* pristine Ge(100) in the p(2×2) buckled-dimer reconstruction after an uptake of 0.8 HCl nm⁻², recoil ejection of GeCl from the surface, 6.716 eV of recoil energy imparted along the outward normal to the entire GeCl moiety, attached via 3 Ge–Ge bonds with its Ge lying 2.04 Å beneath the topmost atom, 1.28 nm² simulation cell, 0 K, single run: r2SCAN molecular dynamics local moment μ(GeCl) (within atomic spheres, t = 16.19 fs) 0.00 μ_B, local moment μ(GeCl) (within atomic spheres, t = 31.59 fs) 0.00 μ_B, local moment μ(GeCl) (within atomic spheres, t = 51.39 fs) 0.00 μ_B, local moment μ(GeCl) (within atomic spheres, t = 73.39 fs) 0.06 μ_B, local moment μ(GeCl) (within atomic spheres, t = 99.79 fs) 0.00 μ_B, local moment μ(GeCl) (within atomic spheres, t = 128.39 fs) 0.00 μ_B